First-principles data

According to DFT (r2SCAN), Zr5HfC3N3 in Cm (-2.4% biaxial strain in the (001) plane) has a longest distance from C to its first shell of neighbours of 2.366 Å and a strain normal to the (001) plane of 1.702 %.
At the PET-OMAD-S (machine-learned potential) level, MgMoN2 in P-6m2 shows a shear modulus (Hill average) of 96.32 GPa, a Young's modulus (Hill average) of 252.5 GPa, a highest zone-centre vibration of the computed cell of 755.2 cm⁻¹, an energy relative to the P63/mmc order of 466.7 meV/atom, a Poisson's ratio (Hill average) of 0.311 and a longitudinal speed of sound in a polycrystal of 7.509 km/s.
At the DFT-PBEsol level, PtHf3 in Cmcm shows a volume of 20.0 Å³ per atom.
At the hybrid DFT (HSE06) level, Pd6In2B in Fm-3m shows a density of states within about 0.2 eV of the Fermi level of 0.295 states/eV per atom.